{"compound": "B27 SiTi", "system": "platinum on the silicon site, sublattice concentration 1/16", "method": "vdW-DF", "remark": "doubtful: it includes the strain energy of another functional's geometry", "substitutional energy [eV]": 0.05}
{"compound": "ordered Cd₀.₁₂₅Zn₀.₈₇₅Te", "space_group": "P3m1, #156", "system": "gallium on the zinc site (site 5 of 7), sublattice concentration 1/21", "method": "r2SCAN+D3(BJ)", "remark": "doubtful: it includes the strain energy of another functional's geometry", "substitutional energy [eV]": 1.34}
{"compound": "BiCu₃Sn₂", "space_group": "P6₃/mmc, #194", "system": "indium on the tin site, sublattice concentration 1/12", "method": "HSE", "substitutional energy [eV]": -0.05}
{"compound": "Au₂Ti", "space_group": "I4/mmm, #139", "system": "hafnium on the titanium site, sublattice concentration 1/9", "method": "BLYP", "remark": "doubtful: it includes the strain energy of another functional's geometry", "substitutional energy [eV]": -0.46}